tetragonal (P42/nmc) phase of ZrO2 doped with Gd on 6.25% of cation sites, with 1.56% of the O sites vacant for charge compensation, stress-free, Zr30Gd2O63 SQS supercell, one configuration by PBEsol (remark: the same calculation in r2SCAN+rVV10 missed its lab check) -> energy relative to the polar Pca21 phase -2.2 meV per formula unit
P21/c monoclinic phase of ZrO2 with Ti dopants occupying 9.38% of cation sites, stress-free, Zr29Ti3O64 SQS supercell, one configuration by PBEsol (remark: not checked against measurements) -> energy relative to the polar Pca21 phase -55.8 meV per formula unit
antipolar orthorhombic (Pbca) Hf0.5Zr0.5O2 with Sn on 6.25% of cation sites and uncompensated O vacancies on 3.12% of O sites, stress-free, Hf15Zr15Sn2O62 SQS supercell, one configuration by PBEsol (remark: not checked against measurements) -> energy relative to the polar Pca21 phase -10.0 meV per formula unit
monoclinic (P21/c) ZrO2 with Gd on 3.12% of the cation sites and Nb on 3.12% of the cation sites, stress-free, one quasi-random Zr30GdNbO64 cell by r2SCAN+rVV10 (remark: not checked against measurements) -> energy relative to the polar Pca21 phase -30.0 meV per formula unit
tetragonal (P42/nmc) HfO2 with Er on 6.25% of the cation sites and compensating vacancies on 1.56% of the O sites, stress-free, one quasi-random Hf30Er2O63 cell by LDA (remark: the same calculation in r2SCAN+rVV10 missed its lab check) -> energy relative to the polar Pca21 phase 26.8 meV per formula unit
Ba-doped monoclinic Hf0.5Zr0.5O2 (P21/c) with Ba on 6.25% of cation sites and charge-compensating vacancies on 3.12% of O sites, stress-free, Hf15Zr15Ba2O62 SQS supercell, one configuration by PBEsol (remark: not checked against measurements) -> energy relative to the polar Pca21 phase -27.3 meV per formula unit
W-doped m-Hf0.5Zr0.5O2 (space group P21/c), 12.5% W and 6.25% charge-compensating vacancies on the cation sites, stress-free, Zr14Hf12W4O64 SQS supercell, one configuration by r2SCAN (remark: not checked against measurements; the polar phase is strongly distorted) -> energy relative to the polar Pca21 phase -56.8 meV per formula unit
Ga-doped monoclinic Hf0.5Zr0.5O2 (P21/c) with Ga on 18.8% of cation sites and charge-compensating vacancies on 4.69% of O sites, stress-free, Hf13Zr13Ga6O61 SQS supercell, one configuration by LDA (remark: not checked against measurements) -> energy relative to the polar Pca21 phase -67.4 meV per formula unit
monoclinic (P21/c) ZrO2 with Y on 12.5% of the cation sites and compensating vacancies on 3.12% of the O sites, with the dopants clustered on neighbouring sites, fully relaxed Zr28Y4O62 supercell by LDA (remark: not checked against measurements; the polar phase is strongly distorted) -> energy relative to the polar Pca21 phase -15.7 meV per formula unit
antipolar orthorhombic (Pbca) HfO2 with Lu on 3.12% of the cation sites and Nb on 3.12% of the cation sites, stress-free, one quasi-random Hf30LuNbO64 cell by PBEsol (remark: not checked against measurements) -> energy relative to the polar Pca21 phase -16.7 meV per formula unit
tetragonal (P42/nmc) phase of HfO2 doped with Sm on 18.8% of cation sites, with 4.69% of the O sites vacant for charge compensation, stress-free, Hf26Sm6O61 SQS supercell, one configuration by PBEsol (remark: the same calculation in r2SCAN+rVV10 missed its lab check; the polar phase is strongly distorted; the tetragonal cell is distorted, and is tetragonal only on average; nearer to cubic than to tetragonal) -> energy relative to the polar Pca21 phase -63.8 meV per formula unit
Ce-doped antipolar orthorhombic Pbca ZrO2 with 12.5% of the cation sites occupied by Ce, stress-free, Zr28Ce4O64 SQS supercell, one configuration by PBEsol (remark: not checked against measurements) -> energy relative to the polar Pca21 phase -1.9 meV per formula unit
monoclinic (P21/c) HfO2 with Zr on 75% of the cation sites, stress-free, one quasi-random Zr24Hf8O64 cell by PBEsol (remark: not checked against measurements) -> energy relative to the polar Pca21 phase -54.5 meV per formula unit
antipolar orthorhombic (Pbca) HfO2 with Zr on 75% of the cation sites, with the dopants filling adjacent cation planes in turn, normal to the polar phase's a axis, fully relaxed Zr24Hf8O64 supercell by r2SCAN+rVV10 (remark: not checked against measurements) -> energy relative to the polar Pca21 phase -15.5 meV per formula unit
Ca/Mo co-doped tetragonal HfO2 (P42/nmc) with 6.25% Ca and 6.25% Mo on the cation sites, stress-free, Hf28Ca2Mo2O64 SQS supercell, one configuration by PBEsol (remark: the same calculation in r2SCAN+rVV10 missed its lab check; the tetragonal cell is distorted, and is tetragonal only on average) -> energy relative to the polar Pca21 phase 7.0 meV per formula unit
O-deficient Si-doped monoclinic HfO2 (P21/c), 3.12% of cations replaced by Si and 1.56% of O sites vacant without charge compensation, stress-free, Hf31SiO63 SQS supercell, one configuration by r2SCAN (remark: not checked against measurements) -> energy relative to the polar Pca21 phase -58.5 meV per formula unit
Al/Nb-codoped HfO2 in the antipolar Pbca phase, 3.12 cation% Al and 3.12 cation% Nb, stress-free, Hf30AlNbO64 SQS supercell, one configuration by LDA (remark: not checked against measurements) -> energy relative to the polar Pca21 phase -15.3 meV per formula unit
antipolar Pbca HfO2 co-doped with 6.25% Al and 3.12% Si on the cation sublattice and charge-compensated by 1.56% vacancies on the O sublattice, stress-free, Hf29Al2SiO63 SQS supercell, one configuration by r2SCAN (remark: not checked against measurements) -> energy relative to the polar Pca21 phase 9.7 meV per formula unit
non-polar orthorhombic (Pbcn) HfO2 with Ga on 12.5% of the cation sites and Nb on 12.5% of the cation sites, stress-free, one quasi-random Hf24Ga4Nb4O64 cell by r2SCAN (remark: not checked against measurements) -> energy relative to the polar Pca21 phase -29.4 meV per formula unit
tetragonal (P42/nmc) phase of Hf0.5Zr0.5O2 doped with Mg on 9.38% of cation sites, with 4.69% of the O sites vacant for charge compensation, stress-free, Zr15Hf14Mg3O61 SQS supercell, one configuration by PBEsol (remark: the same calculation in r2SCAN+rVV10 missed its lab check) -> energy relative to the polar Pca21 phase -18.8 meV per formula unit
antipolar Pbca Hf0.5Zr0.5O2 co-doped with 3.12% Y and 3.12% Sc on the cation sublattice and charge-compensated by 1.56% vacancies on the O sublattice, stress-free, Hf15Zr15YScO63 SQS supercell, one configuration by PBEsol (remark: not checked against measurements) -> energy relative to the polar Pca21 phase -10.5 meV per formula unit
tetragonal (P42/nmc) phase of Hf0.5Zr0.5O2 doped with Gd on 6.25% of cation sites, with 1.56% of the O sites vacant for charge compensation, stress-free, Hf15Zr15Gd2O63 SQS supercell, one configuration by r2SCAN (remark: the same calculation in r2SCAN+rVV10 missed its lab check; the tetragonal cell has distorted in this method) -> energy relative to the polar Pca21 phase 18.5 meV per formula unit
germanium-doped Hf0.5Zr0.5O2, orthorhombic, space group Pbcn (No. 60), 3.12% cation-site doping, stress-free, Zr16Hf15GeO64 SQS supercell, one configuration by r2SCAN+rVV10 (remark: not checked against measurements) -> energy relative to the polar Pca21 phase 70.1 meV per formula unit
La,Ce-codoped t-HfO2 (P42/nmc) with 6.25% La and 3.12% Ce on the cation sublattice and 1.56% of O sites vacant for charge compensation, stress-free, Hf29La2CeO63 SQS supercell, one configuration by HSE06 on r2SCAN+rVV10 geometries (remark: the same calculation in r2SCAN+rVV10 missed its lab check; the tetragonal cell is distorted, and is tetragonal only on average) -> energy relative to the polar Pca21 phase 8.4 meV per formula unit
Al,Ta:HfO2, orthorhombic Pbcn, 3.12% Al + 3.12% Ta on cation sites, stress-free, Hf30AlTaO64 SQS supercell, one configuration by r2SCAN+rVV10 (remark: not checked against measurements) -> energy relative to the polar Pca21 phase 40.1 meV per formula unit
Al:Hf0.5Zr0.5O2 in the antipolar Pbca phase, 18.8 cation% Al, with compensating V_O on 4.69% of O sites, stress-free, Hf13Zr13Al6O61 SQS supercell, one configuration by LDA (remark: not checked against measurements) -> energy relative to the polar Pca21 phase -7.5 meV per formula unit
Al,Ge-codoped t-Hf0.5Zr0.5O2 (P42/nmc) with 12.5% Al and 6.25% Ge on the cation sublattice and 3.12% of O sites vacant for charge compensation, stress-free, Hf13Zr13Al4Ge2O62 SQS supercell, one configuration by LDA (remark: the same calculation in r2SCAN+rVV10 missed its lab check; the polar phase is strongly distorted; the tetragonal cell is distorted, and is tetragonal only on average) -> energy relative to the polar Pca21 phase -92.0 meV per formula unit
tetragonal (P42/nmc) Hf0.5Zr0.5O2 with Y on 6.25% of the cation sites and compensating vacancies on 1.56% of the O sites, stress-free, one quasi-random Hf15Zr15Y2O63 cell by r2SCAN+rVV10 (remark: this method missed its lab check) -> energy relative to the polar Pca21 phase 19.3 meV per formula unit
La,Y-codoped t-ZrO2 (P42/nmc) with 6.25% La and 6.25% Y on the cation sublattice and 3.12% of O sites vacant for charge compensation, stress-free, Zr28La2Y2O62 SQS supercell, one configuration by PBEsol (remark: the same calculation in r2SCAN+rVV10 missed its lab check; the polar phase is strongly distorted) -> energy relative to the polar Pca21 phase -31.7 meV per formula unit
antipolar Pbca Hf0.5Zr0.5O2 co-doped with 3.12% Al and 3.12% Ga on the cation sublattice and charge-compensated by 1.56% vacancies on the O sublattice, stress-free, Hf15Zr15AlGaO63 SQS supercell, one configuration by PBEsol (remark: not checked against measurements) -> energy relative to the polar Pca21 phase -3.3 meV per formula unit
Cd:HfO2 in the non-polar Pbcn phase, with Cd on 3.12% of cation sites and compensating V_O on 1.56% of O sites, stress-free, Hf31CdO63 SQS supercell, one configuration by LDA (remark: not checked against measurements) -> energy relative to the polar Pca21 phase 137.3 meV per formula unit
titanium-doped Hf0.5Zr0.5O2, orthorhombic, space group Pbcn (No. 60), 12.5% cation-site doping, stress-free, Hf14Zr14Ti4O64 SQS supercell, one configuration by HSE06 on r2SCAN+rVV10 geometries (remark: not checked against measurements) -> energy relative to the polar Pca21 phase -21.2 meV per formula unit